Q: What does BLYP give for H4MnAs3NS6 (R3) (+2.25% biaxial strain in the (0001) plane, other dimensions held)?
A: The net spin moment is 0.3 Bohr magnetons per atom.